DFT results

Ta3C2N (R3m); DFT (r2SCAN); ρ_calc 14.56 g cm⁻³; energy relative to the most stable decomposition products 66 meV/atom; cohesive energy of the solid 8.16 eV/atom; total density of states (TDOS) at EF 0.22 per eV per atom
Gd2CSe (P63/mmc); DFT (PBE); total magnetic moment per atom 3.50 μB per atom
Nd2O2(O2) (C2/m); DFT (r2SCAN); E_form -3.08 eV/atom
Na2CaCl4 (Imma); DFT (r2SCAN); calculated min. direct gap 5.95 eV
Ba3CrO5 (P4/mbm); r2SCAN+U; mean atomic volume 16.2 Å^3/atom
GeAs4Te7 (P3m1); hybrid DFT (HSE06); calculated energy band gap 0.00 eV
antiperovskite Ti3AlN; DFT (PBE); ρ_calc 4.36 g cm⁻³; energy relative to the most stable decomposition products 38 meV/atom; cohesive energy of the solid 5.86 eV/atom; total density of states (TDOS) at EF 0.81 per eV per atom
GdSc2UO6 (Pmc21); r2SCAN+U; maximum atomic magnetic moment μ_max 6.85 μB; saturation magnetization 0.00 T; energy of the lowest non-ferromagnetic order relative to the ferromagnetic state -7 meV per magnetic atom